Compound & Space group & Case & Method & Remark & Result & experiment \\
\hline
copper magnesium tin sulfide (Cu2MgSnS4) & I-42m & - & HSE & - & calculated VBM–CBM gap 1.48 eV & band gap 1.6 eV \\
Be2PN3 & Cmc21 & (010) surface & r²SCAN & - & surface formation energy 1.95 J/m² & - \\
Gd2Zn intermetallic & I4/mmm & (103) face & r²SCAN & - & surface formation energy 0.98 J/m² & - \\
AlB15As8P8 & C2 & - & r2SCANh & - & net spin moment 0.00 μB per atom & - \\
Cu2HgGeTe4 & I-42m & - & HSE06+D3 & - & atomic volume 27.3 Å³/atom & - \\
ThGeTe & I4/mmm & - & r²SCAN & - & incompressibility 78 GPa & - \\
Li3Ca2 & Fdd2 & (111) surface & RPBE & on the Li2Ca side of (111), N next to Ca and Li, H to Li & DFT-RPBE NH3 dissociation barrier starting from the gas-phase molecule 0.37 eV; RPBE energy barrier for NH3 dissociation from the molecularly adsorbed state 1.00 eV; RPBE transition-state energy for NH3 dissociation 0.372 eV & - \\
calcium vanadium oxide (Ca2VO3) & P-3m1 & (10-12) face & r2SCAN+rVV10 & - & semilocal EA -0.12 eV; ionization energy (IE) calculated with a semilocal XC functional 1.67 eV & - \\